Simulation summary

A Si dangling bond (backed by one Ge, one O and one Si) with added S (charge -1; 0.2 Å into the Si0.75Ge0.25 from the Si0.75Ge0.25/SiO2 interface at the channel's upper face; nearest its centre are S at 1.0 Å, Si at 1.0 Å and O at 2.4 Å) in a stack of HfO$_{2}$/SiO$_{2}$ gate stack on Si$_{0.75}$Ge$_{0.25}$(001) biaxially strained to Si was studied in PBEsol on HSE06 geometries (remark: atoms' shifts narrowly missed their lab check; one small model of the interface; the alloy is an ordered stand-in), where its initial-state O 1s BE with the defect minus that without it, for one atom 3.5 Å from the defect center equals -0.27 eV, its initial-state Si 2p BE with the defect minus that without it, for one atom 3.6 Å from the defect center equals -0.22 eV, its initial-state Si 2p BE with the defect minus that without it, for one atom 3.7 Å from the defect center equals -0.24 eV, its defect-induced ΔE$_{B}$(O 1s) (initial state, one atom 3.8 Å from the defect center, lower of 2 distinct values there) equals -0.42 eV, its defect-induced initial-state O 1s binding-energy shift for one atom 3.8 Å from the defect center (higher-valued of 2 site types at that distance) equals -0.36 eV and its defect-induced initial-state Si 2p binding-energy shift averaged over 2 atoms 3.8 Å from the defect center (lower-valued of 2 site types at that distance) equals -0.24 eV. An O vacancy (charge +2; 3.4 Å into the amorphous SiO2 from the interface; nearest its centre are O at 2.5 Å, Si at 2.6 Å and O at 3.1 Å) in a stack of monoclinic HfO2(001) on amorphous SiO2 was studied in PBEsol on HSE06 geometries (remark: atoms' shifts narrowly missed their lab check; one small model of the interface; atoms move off their sites), where its initial-state O 1s BE with the defect minus that without it, for one atom 2.5 Å from the defect center equals 2.52 eV, its initial-state Si 2p BE with the defect minus that without it, for one atom 2.6 Å from the defect center equals 2.52 eV, its initial-state O 1s BE with the defect minus that without it, for one atom 3.1 Å from the defect center equals 1.08 eV, its defect-induced ΔE$_{B}$(O 1s) (initial state, one atom 3.2 Å from the defect center, lower of 2 distinct values there) equals -1.09 eV, its mean initial-state O 1s core-level shift (CLS) in binding energy due to the defect for 2 atoms at 3.2 Å from its centre (higher in value of 2 inequivalent sets there) equals 2.54 eV and its initial-state O 1s BE with the defect minus that without it, for one atom 3.4 Å from the defect center equals 0.90 eV. Within PBEsol on HSE06 geometries, a Ge dangling bond (backed by three Ge) (charge -1; 0.6 Å into the Ge from the interface; nearest its centre are Ge at 0.0 Å, Ge at 2.5 Å and Ge at 2.5 Å) in a stack of GeO2 on Ge(001) (remark: atoms' shifts narrowly missed their lab check; one small model of the interface) is found to have an initial-state O 1s BE with the defect minus that without it, for one atom 3.7 Å from the defect center of -0.39 eV, a defect-induced ΔE$_{B}$(Ge 2p) (initial state, one atom 3.8 Å from the defect center, lower of 2 distinct values there) of -0.25 eV, a defect-induced initial-state Ge 2p binding-energy shift for one atom 3.8 Å from the defect center (higher-valued of 2 site types at that distance) of -0.18 eV, a change in Ge 2p binding energy on introducing the defect (initial-state model, 2-atom average at 4.0 Å from the defect centre) of -0.23 eV, an initial-state Ge 2p BE with the defect minus that without it, for one atom 4.2 Å from the defect center of -0.25 eV and a defect-induced ΔE$_{B}$(Ge 2p) (initial state, one atom 4.3 Å from the defect center, lower of 2 distinct values there) of -0.25 eV. Within PBEsol on HSE06 geometries, an O vacancy (charge 0; 4.2 Å into the amorphous ZrO2 from the interface; nearest its centre are Zr at 1.8 Å, Zr at 1.9 Å and O at 1.9 Å) in a stack of amorphous ZrO$_{2}$/amorphous Al$_{2}$O$_{3}$ heterostructure (remark: atoms' shifts narrowly missed their lab check; one small model of the interface; includes a wider rearrangement of the stack) is found to have an initial-state O 1s BE with the defect minus that without it, for one atom 2.9 Å from the defect center of -0.03 eV, an initial-state O 1s BE with the defect minus that without it, for one atom 3.0 Å from the defect center of -0.11 eV, an initial-state Zr 3d BE with the defect minus that without it, for one atom 3.0 Å from the defect center of -0.31 eV, an initial-state O 1s BE with the defect minus that without it, for one atom 3.1 Å from the defect center of -0.16 eV, a defect-induced ΔE$_{B}$(O 1s) (initial state, one atom 3.2 Å from the defect center, lower of 2 distinct values there) of -0.20 eV and a defect-induced initial-state O 1s binding-energy shift for one atom 3.2 Å from the defect center (higher-valued of 2 site types at that distance) of -0.05 eV. N on O's site with added H (charge 0; 0.9 Å into the amorphous In3GaZn2O8 from the interface; nearest its centre are H at 0.5 Å, N at 0.5 Å and Ga at 2.0 Å) in a stack of amorphous HfO$_{2}$/amorphous In$_{3}$GaZn$_{2}$O$_{8}$ heterostructure was studied in PBEsol on HSE06 geometries (remark: atoms' shifts narrowly missed their lab check; one small model of the interface), where its initial-state O 1s BE with the defect minus that without it, for one atom 3.5 Å from the defect center equals 0.00 eV, its initial-state O 1s BE with the defect minus that without it, for one atom 3.6 Å from the defect center equals 0.09 eV, its initial-state O 1s BE with the defect minus that without it, for one atom 4.2 Å from the defect center equals 0.01 eV and its initial-state O 1s BE with the defect minus that without it, for one atom 4.3 Å from the defect center equals -0.01 eV. Interstitial O (charge +1; spin moment 1 μB; 0.1 Å into the amorphous Al2O3 from the interface; nearest its centre are O at 0.0 Å, O at 1.3 Å and Al at 1.8 Å) in a stack of amorphous Al2O3 on amorphous SiO2 was studied in PBEsol on HSE06 geometries (remark: atoms' shifts narrowly missed their lab check; one small model of the interface; a lower structure may be missing), where its defect-induced ΔE$_{B}$(O 1s) (initial state, one atom 2.8 Å from the defect center, lower of 2 distinct values there) equals 0.26 eV, its mean initial-state O 1s core-level shift (CLS) in binding energy due to the defect for 2 atoms at 2.8 Å from its centre (higher in value of 2 inequivalent sets there) equals 0.60 eV, its initial-state O 1s BE with the defect minus that without it, for one atom 2.9 Å from the defect center equals 0.54 eV, its initial-state O 1s BE with the defect minus that without it, for one atom 3.0 Å from the defect center equals 0.56 eV, its initial-state Al 2p BE with the defect minus that without it, for one atom 3.0 Å from the defect center equals 0.69 eV and its change in Si 2p binding energy on introducing the defect (initial-state model, 2-atom average at 3.3 Å from the defect centre) equals 0.58 eV. Within PBEsol on HSE06 geometries, Al on Ga's site with added H (charge +1; 6.3 Å into the amorphous InGaZnO4 from the interface; nearest its centre are O at 1.1 Å, H at 1.3 Å and Al at 1.3 Å) in a stack of model 2 of the amorphous SiO$_{2}$/amorphous InGaZnO$_{4}$ heterostructure (remark: atoms' shifts narrowly missed their lab check; one small model of the interface; includes a wider rearrangement of the stack) is found to have an initial-state O 1s BE with the defect minus that without it, for one atom 3.0 Å from the defect center of -0.30 eV, an initial-state Ga 2p BE with the defect minus that without it, for one atom 3.0 Å from the defect center of 0.06 eV, a change in O 1s binding energy on introducing the defect (initial-state model, 2-atom average at 3.1 Å from the defect centre) of 0.03 eV, an initial-state Ga 2p BE with the defect minus that without it, for one atom 3.1 Å from the defect center of 0.07 eV, an initial-state O 1s BE with the defect minus that without it, for one atom 3.3 Å from the defect center of 0.02 eV and an initial-state O 1s BE with the defect minus that without it, for one atom 3.5 Å from the defect center of 0.15 eV. Within PBEsol on HSE06 geometries, interstitial O (charge +1; spin moment 1 μB; 2.2 Å into the amorphous Al2O3 from the interface; nearest its centre are O at 0.0 Å, O at 1.3 Å and Al at 2.0 Å) in a stack of amorphous Al$_{2}$O$_{3}$/amorphous InGa$_{3}$Zn$_{2}$O$_{8}$ heterostructure (remark: atoms' shifts narrowly missed their lab check; one small model of the interface; includes a wider rearrangement of the stack) is found to have a defect-induced ΔE$_{B}$(O 1s) (initial state, one atom 2.7 Å from the defect center, lower of 2 distinct values there) of 0.02 eV, a defect-induced initial-state O 1s binding-energy shift for one atom 2.7 Å from the defect center (higher-valued of 2 site types at that distance) of 0.58 eV, an initial-state O 1s BE with the defect minus that without it, for one atom 2.8 Å from the defect center of 0.02 eV, an initial-state In 3d BE with the defect minus that without it, for one atom 2.9 Å from the defect center of 0.03 eV, an initial-state Al 2p BE with the defect minus that without it, for one atom 3.1 Å from the defect center of 0.32 eV and a defect-induced ΔE$_{B}$(Al 2p) (initial state, one atom 3.2 Å from the defect center, lower of 2 distinct values there) of 0.33 eV.